Cs3RbK2Bi2 [P3m1], temperature: 300 K | r2SCAN+rVV10 | phononic part of the thermal conductivity for heat flow along the crystallographic a axis 0.40 W m-1 K-1 | lattice contribution to the b-axis thermal conductivity 0.40 W m-1 K-1 | lattice thermal conductivity along the c axis 0.44 W m-1 K-1
MgZrSe3 [P2_1/m], temperature: 600 K | r2SCAN+rVV10 | phonon thermal conductivity 1.3 W m-1 K-1 | lattice contribution to thermal conductivity in the isotopically pure limit 1.3 W m-1 K-1 | lattice thermal conductivity at a grain size of 100 nm 1.1 W m-1 K-1 | phonon thermal diffusivity D_ph 0.76 mm²/s | volumetric heat capacity at constant volume 1.70 MJ/(m³ K) | heat-capacity-weighted anharmonic linewidth-to-frequency ratio in percent 6.1
HfTi2Pd4Sb4 [I-42m], temperature: 600 K | r2SCAN meta-GGA | phonon thermal conductivity 4.0 W m-1 K-1 | lattice contribution to thermal conductivity in the isotopically pure limit 4.0 W m-1 K-1 | lattice thermal conductivity at a grain size of 100 nm 2.5 W m-1 K-1 | phonon thermal diffusivity D_ph 2.1 mm²/s | volumetric heat capacity at constant volume 1.89 MJ/(m³ K) | heat-capacity-weighted anharmonic linewidth-to-frequency ratio in percent 1.3
ScCrTeO6 [P-31c], at 300 K | r2SCAN+U | phononic part of the thermal conductivity for heat flow along the crystallographic a axis 16 W m-1 K-1 | lattice contribution to the b-axis thermal conductivity 16 W m-1 K-1 | lattice thermal conductivity along the c axis 11 W m-1 K-1
o-SiP, temperature: 600 K | r2SCAN+rVV10 | phononic part of the thermal conductivity for heat flow along the crystallographic a axis 39 W m-1 K-1 | lattice contribution to the b-axis thermal conductivity 14 W m-1 K-1 | lattice thermal conductivity along the c axis 1.5 W m-1 K-1
monoclinic GaTe [C2/m], at 600 K | r2SCAN+rVV10 | phononic part of the thermal conductivity for heat flow along the crystallographic a axis 1.1 W m-1 K-1 | lattice contribution to the b-axis thermal conductivity 4.6 W m-1 K-1 | lattice thermal conductivity along the c axis 1.3 W m-1 K-1
AlRuO4 [P2_1/c], temperature: 300 K | r2SCAN meta-GGA | phononic part of the thermal conductivity for heat flow along the crystallographic a axis 24 W m-1 K-1 | lattice contribution to the b-axis thermal conductivity 23 W m-1 K-1 | lattice thermal conductivity along the c axis 29 W m-1 K-1
Sr2Fe3O3Se2 [Pbam], temperature: 600 K | r2SCAN meta-GGA | phononic part of the thermal conductivity for heat flow along the crystallographic a axis 1.2 W m-1 K-1 | lattice contribution to the b-axis thermal conductivity 0.78 W m-1 K-1 | lattice thermal conductivity along the c axis 1.9 W m-1 K-1
Gd2Ti4O11 [C2/c], temperature: 600 K | r2SCAN meta-GGA | phononic part of the thermal conductivity for heat flow along the crystallographic a axis 1.6 W m-1 K-1 | lattice contribution to the b-axis thermal conductivity 2.3 W m-1 K-1 | lattice thermal conductivity along the c axis 2.0 W m-1 K-1
MgHgSe2 [R3m], at 300 K | r2SCAN+rVV10 | phononic part of the thermal conductivity for heat flow along the crystallographic a axis 1.9 W m-1 K-1 | lattice contribution to the b-axis thermal conductivity 1.9 W m-1 K-1 | lattice thermal conductivity along the c axis 0.88 W m-1 K-1
MgMnGa4Se8 [P-4], temperature: 600 K | r2SCAN+rVV10 | phonon thermal conductivity 2.8 W m-1 K-1 | lattice contribution to thermal conductivity in the isotopically pure limit 2.8 W m-1 K-1 | lattice thermal conductivity at a grain size of 100 nm 1.9 W m-1 K-1 | phonon thermal diffusivity D_ph 1.7 mm²/s | volumetric heat capacity at constant volume 1.64 MJ/(m³ K) | heat-capacity-weighted anharmonic linewidth-to-frequency ratio in percent 2.1
MgTa2O6 [Pbcn], temperature: 300 K | r2SCAN meta-GGA | phonon thermal conductivity 6.7 W m-1 K-1 | lattice contribution to thermal conductivity in the isotopically pure limit 6.8 W m-1 K-1 | lattice thermal conductivity at a grain size of 100 nm 4.3 W m-1 K-1 | phonon thermal diffusivity D_ph 2.5 mm²/s | volumetric heat capacity at constant volume 2.69 MJ/(m³ K) | heat-capacity-weighted anharmonic linewidth-to-frequency ratio in percent 1.4